Simulation summary

monoclinic HfO2 in P21/c, Sc on Hf's site next to interstitial H, charge -1, spin 1/2, about C1 symmetry, nucleus: O with 1 H at 0.99 Å, 1 Sc at 2.12 Å and 2 Hf at 2.19 to 2.21 Å, 2.19 Å from the atom with the most spin by PBEsol on HSE06 geometries (remark: this charge is never the stable one) → isotropic ¹⁷O hyperfine constant A_iso -29.4 MHz, ¹⁷O anisotropic hfi parameter (A∥ − a)/2 -7.61 MHz, oxygen-17 quadrupole coupling constant (QCC) -5.69 MHz, spin-up minus spin-down electron count in the atom's Voronoi cell 0.044 electrons
α-aluminum(III) oxide, Zn at the Al position neighboring Zn at the Al position, charge 0, spin 1, about Ci symmetry, nucleus: O with 3 Al at 1.83 to 1.94 Å and 1 Zn at 1.93 Å, 2.82 Å from the atom with the most spin, mean of 2 alike by DD-PBE0 on HSE06 geometries (remark: HSE06, which gave the structure, may spread the hole too far) → isotropic ¹⁷O hyperfine constant A_iso -4.94 MHz, ¹⁷O anisotropic hfi parameter (A∥ − a)/2 -5.28 MHz, oxygen-17 quadrupole coupling constant (QCC) 2.93 MHz, spin-up minus spin-down electron count in the atom's Voronoi cell 0.058 electrons